rev-vdW-DF2 gives atomic H adsorbed on Ru(10-15) precovered with 2.4 PhEt per nm² (1.69 nm² cell, PhEt: ethylbenzene) a d(H_ads–Ru_surf), shortest of 1.78 Å.